Sr4RuFeO8 (Cmmm, no. 65), neutral vacant O site (next to 1 Ru), 28 atoms per supercell by HSE → density of states within about 0.4 eV of the Fermi level 0.014 states/eV per atom, net spin moment of the cell 16 μB, largest spin moment on one atom 4.092 μB
ZrIn2Al (I4/mmm, no. 139), Si substituting for Al, substitution level 1/9 by GGA-PBEsol → density of states within about 0.4 eV of the Fermi level 0.309 states/eV per atom
spinel Mg2VO4, Pb substituting for vanadium, substitution level 1/4 by GGA-PBEsol → density of states within about 0.4 eV of the Fermi level 0.315 states/eV per atom, spin polarisation near the Fermi level 63.34 %, net spin moment of the cell 1.867 μB, largest spin moment on one atom 0.712 μB
IrSn (P-3m1, no. 164), Lu substituting for Sn, substitution level 1/18 by BLYP → density of states within about 0.4 eV of the Fermi level 0.421 states/eV per atom